Simulation summary

- Mo1 Nb1 Si6 Ti1 (P2), (001) plane strained biaxially by -1.2%: PBEsol volume 13.5 Å³/atom
- normal spinel Mg2TiO4 (Fd-3m), at 2.5 GPa: PET-OMAD-S (machine-learned potential) volume 10.3 Å³/atom
- Br3 La3 Mn1 (Pm-3m), NM calculation: PBE density of states within about 0.4 eV of the Fermi level 0.920 states/eV per atom
- Co1 La2 Ni1 (R3m), pressure: 4 GPa: rev-vdW-DF2 density of states within about 0.2 eV of the Fermi level 1.098 states/eV per atom
- Ag1 Bi1 Cl4, free-standing 2D crystal: HSEsol theoretical smallest direct gap 2.887 eV
- ordered Sc0.5In0.5N (R-3m), [0001] axis strained uniaxially by -1.5%: optB88-vdW lowest optical phonon at the zone centre (negative if imaginary) 138.0 cm⁻¹
- C5 Ta2 Ti2 V1 (R-3m), (0001) plane strained biaxially by -0.75%: r²SCAN (remark: doubtful: the k-mesh, or the interpolation on it, may be too coarse) density of states within about 0.2 eV of the Fermi level 0.311 states/eV per atom
- Al1 As1 In1 P1 (Pmm2), (001) plane strained biaxially by +3%: PBE volume 25.5 Å³/atom